rhombohedral In4Te3 (space group R-3m, #166), Cl substitutional on Te (site 2 of 2), 8.33% Cl-doped; PBEsol; density of states within about 0.4 eV of the Fermi level: 0.414 states/eV per atom
rhombohedral CoNiSi4 (space group R-3m, #166), Al substitutional on Si (next to 4 Ni), 4.17% Al-doped; PBE; density of states within about 0.4 eV of the Fermi level: 0.232 states/eV per atom
NbTa3O8 (space group P4/mmm), Sc substituting for Nb, 1 in 4; r²SCAN (remark: doubtful); density of states within about 0.4 eV of the Fermi level: 0.768 states/eV per atom
B2 CoFe (space group Pm-3m); PBEsol; density of states within about 0.4 eV of the Fermi level: 0.716 states/eV per atom; spin polarisation near the Fermi level: -56.32 %; largest spin moment on one atom: 2.775 μB [expt.: ordered moment = 2.9 μB (for Fe)]
orthorhombic CSi7 (space group Amm2, #38); PW91; density of states within about 0.4 eV of the Fermi level: 0.110 states/eV per atom
monoclinic Al4Be5Fe2 (space group C2/m, #12), Zn substitutional on Be (site 3 of 3), 1 in every 15 substituted; PBE; density of states within about 0.4 eV of the Fermi level: 0.379 states/eV per atom
trigonal HfN2Zr (space group P-3m1, #164), vanadium substitutional on Hf, 1 in every 8 substituted; rev-vdW-DF2; density of states within about 0.4 eV of the Fermi level: 0.307 states/eV per atom
TiTaMo2Si8 (space group C222), neutral H interstitial, 24-atom cell; revTPSS; density of states within about 0.4 eV of the Fermi level: 0.362 states/eV per atom
cubic Al4CuGaO8 (space group F-43m, #216), In substitutional on Al, 1 in every 8 substituted; PBEsol; density of states within about 0.4 eV of the Fermi level: 0.057 states/eV per atom
Nb3AlCN3 (space group Pmm2), P substituting for C, 1 in 4; PBE; density of states within about 0.4 eV of the Fermi level: 0.361 states/eV per atom
trigonal HfSe6TiZr (space group P3m1, #156), neutral missing Hf atom, 36 atoms/cell; LDA (remark: doubtful: the average over energy may be far from the value at the Fermi level itself, and can even change the other way); density of states within about 0.4 eV of the Fermi level: 0.426 states/eV per atom
trigonal C2MoNb (space group P-3m1, #164), neutral Nb on the Mo site, 36 atoms/cell; r²SCAN; density of states within about 0.4 eV of the Fermi level: 0.559 states/eV per atom